Task: estimate the DFT (r2SCAN) result for GaZnNd₂ (space group P4/mmm).
Answer: volume 25 Å³ per atom

Q: What does DFT (PBE) give for bismuth oxide fluoride (BiOF) (space group P4/nmm)?
A: The formation energy is -1.6 eV per atom.

Task: estimate the r²SCAN+rVV10 result for FeN₂H₅Cl (space group P1).
Answer: density 2.27 g/cm³ and cohesive energy 3.54 eV/atom

Task: estimate the hybrid DFT (HSE06) result for TlF (space group P4/nmm).
Answer: calculated least direct gap 3.85 eV

Q: What does r²SCAN+rVV10 give for NiK₂Cl₆ (space group P3̄m1)?
A: The density is 2.67 g/cm³ and the cohesive energy is 3.05 eV/atom.

Q: What does r²SCAN+rVV10 give for AgAuIn2Te4 (space group Pbam)?
A: The volume is 31 Å³ per atom.

Task: estimate the r²SCAN+rVV10 result for Li₄KBr₅ (space group R3̄m).
Answer: formation energy -1.8 eV per atom

Q: What does DFT (r2SCAN) give for Ga₄Co₂K (space group I4/mmm)?
A: The density is 5.43 g/cm³, the energy above competing phases is 193 meV/atom, the cohesive energy is 3.11 eV/atom and the states at Fermi level is 0.38 per eV per atom.

Task: estimate the DFT (r2SCAN) result for VCrBaF₇ (space group C2).
Answer: calculated least direct gap 0.50 eV

Q: What does DFT (PBE) give for YBC₃ (space group Pmc2₁)?
A: The volume is 10 Å³ per atom.

Task: estimate the DFT (r2SCAN) result for Ir₂CoGdB₂ (space group Cmmm).
Answer: formation energy -0.6 eV per atom

Q: What does r²SCAN+U give for ScU₃O₁₂H₆ (space group R3̄)?
A: The density is 5.97 g/cm³.

Q: What does r²SCAN+U give for lithium cobalt silicate (Li₂CoSiO₄) (space group I4̄2m)?
A: The formation energy is -2.4 eV per atom.

Q: What does r²SCAN+rVV10 give for MoCoCl₅ (space group P1̄)?
A: The formation energy is -1.1 eV per atom.

Q: What does DFT (r2SCAN) give for Fe₂YGe₂ (space group I4/mmm)?
A: The density is 6.87 g/cm³, the energy above competing phases is -29 meV/atom, the cohesive energy is 4.72 eV/atom and the states at Fermi level is 0.32 per eV per atom.

Q: What does DFT (r2SCAN) give for silver bismuth disulfide (AgBiS₂) (space group R3̄m)?
A: The density is 7.11 g/cm³, the energy above competing phases is 8 meV/atom and the cohesive energy is 3.08 eV/atom.
Measurements on AgBiS2 (phase not stated) find a density of 7.02 g/cm³ (300 K, X-ray density).

Task: estimate the DFT (r2SCAN) result for Al₈Cu₃Re₉ (space group I4/mmm).
Answer: calculated band gap 0.0 eV

Task: estimate the DFT (PBE) result for Pb₂O₄Te (space group C2/m).
Answer: volume 21 Å³ per atom

Task: estimate the DFT (r2SCAN) result for SrCaCo4As4 (space group P4/mmm).
Answer: shear modulus 46 GPa and Young's modulus 115 GPa

Q: What does DFT (r2SCAN) give for BaAgSb2 (space group P4/nmm)?
A: The formation energy is -0.6 eV per atom.

Task: estimate the hybrid DFT (HSE06) result for VMnLa₂O₆ (space group P2₁/c).
Answer: magnetic moment 0.0 μB per atom

Task: estimate the r²SCAN+rVV10 result for CoO2H (space group P212121).
Answer: calculated least direct gap 1.24 eV

Q: What does DFT (r2SCAN) give for BiLi₅O₄ (space group C2)?
A: The density is 5.03 g/cm³, the energy above competing phases is 82 meV/atom and the cohesive energy is 3.92 eV/atom.

Q: What does DFT (r2SCAN) give for NaLiH3 (space group Pm-3m)?
A: The density is 1.15 g/cm³, the energy above competing phases is 415 meV/atom, the cohesive energy is 1.82 eV/atom and the states at Fermi level is 0.19 per eV per atom.